DFT results

PBE predicts that ScCu3In2O6 (C2/m) has a minimum first-shell distance around Cu of 1.844 Å and a maximum first-shell Cu–neighbour separation r_max of 1.855 Å.
PBEsol gives Ni2Cu5 (C2/m) a minimum first-shell distance around Cu of 2.471 Å and a maximum first-shell Cu–neighbour separation r_max of 2.522 Å.
r²SCAN predicts that Ag3Cu3Sn2 (Pm) has a minimum first-shell distance around Cu of 2.583 Å and a maximum first-shell Cu–neighbour separation r_max of 3.450 Å.
PBEsol gives Cu3TaTe3Se (R3m) (remark: doubtful) a minimum first-shell distance around Cu of 2.424 Å.
PBEsol gives AgCuIn (Cm) a minimum first-shell distance around Cu of 2.598 Å and a maximum first-shell Cu–neighbour separation r_max of 3.494 Å.
PBE gives BaCuB2O5 (C2) a minimum first-shell distance around Cu of 1.943 Å and a maximum first-shell Cu–neighbour separation r_max of 1.971 Å.
r²SCAN gives Zr4AgCu (C2/m) a minimum first-shell distance around Cu of 2.888 Å and a maximum first-shell Cu–neighbour separation r_max of 3.264 Å.
r²SCAN predicts that In3Cu5O4 (Cm) has a minimum first-shell distance around Cu of 1.786 Å and a maximum first-shell Cu–neighbour separation r_max of 1.877 Å.
PBEsol predicts that Cu2CdSnO4 (C2/m) (-1% biaxial strain in the (001) plane) (remark: doubtful) has a minimum first-shell distance around Cu of 1.831 Å and a maximum first-shell Cu–neighbour separation r_max of 1.841 Å.
PBEsol predicts that CuZr2 (C2/m) has a minimum first-shell distance around Cu of 2.496 Å and a maximum first-shell Cu–neighbour separation r_max of 3.205 Å.
r²SCAN gives Cu4In3AlO8 (P2/m) a minimum first-shell distance around Cu of 1.838 Å and a maximum first-shell Cu–neighbour separation r_max of 1.848 Å.
r²SCAN gives InCu7O4 (C2/m) a minimum first-shell distance around Cu of 1.820 Å and a maximum first-shell Cu–neighbour separation r_max of 1.852 Å.
PBEsol gives CoAu2Cu (C2/m) a minimum first-shell distance around Cu of 2.666 Å and a maximum first-shell Cu–neighbour separation r_max of 2.823 Å.
PBEsol predicts that CoCuTe4 (P2_1/c) has a minimum first-shell distance around Cu of 2.642 Å and a maximum first-shell Cu–neighbour separation r_max of 2.777 Å.
r²SCAN gives Pt2CuAl5 (Pm) a minimum first-shell distance around Cu of 2.590 Å and a maximum first-shell Cu–neighbour separation r_max of 3.019 Å.
PBEsol predicts that Cu3Al2 (C2/m) has a minimum first-shell distance around Cu of 2.524 Å and a maximum first-shell Cu–neighbour separation r_max of 3.309 Å.
r²SCAN gives VCuCl2F (C2/m) a minimum first-shell distance around Cu of 2.405 Å and a maximum first-shell Cu–neighbour separation r_max of 2.405 Å.
PBE predicts that CuP2 (P2_1/c) has a minimum first-shell distance around Cu of 2.267 Å and a maximum first-shell Cu–neighbour separation r_max of 2.483 Å.
PBE gives Au3CuSn4 (C2/m) a minimum first-shell distance around Cu of 2.644 Å and a maximum first-shell Cu–neighbour separation r_max of 2.863 Å.
r²SCAN gives Cu2SnS3 (Cc) a minimum first-shell distance around Cu of 2.287 Å and a maximum first-shell Cu–neighbour separation r_max of 2.328 Å.
PBEsol predicts that Ni2CuAl3 (Pm) has a minimum first-shell distance around Cu of 2.489 Å and a maximum first-shell Cu–neighbour separation r_max of 2.788 Å.
PBE predicts that Ir2PtCuAl4 (Pm) has a minimum first-shell distance around Cu of 2.642 Å and a maximum first-shell Cu–neighbour separation r_max of 2.897 Å.
r²SCAN predicts that Cu2ScAlO4 (C2/m) has a minimum first-shell distance around Cu of 1.844 Å and a maximum first-shell Cu–neighbour separation r_max of 1.847 Å.
PBEsol gives NiCuAl2 (P2/m) a minimum first-shell distance around Cu of 2.525 Å and a maximum first-shell Cu–neighbour separation r_max of 2.710 Å.
PBEsol gives Ta4Co7Cu (C2/m) a minimum first-shell distance around Cu of 2.352 Å and a maximum first-shell Cu–neighbour separation r_max of 2.364 Å.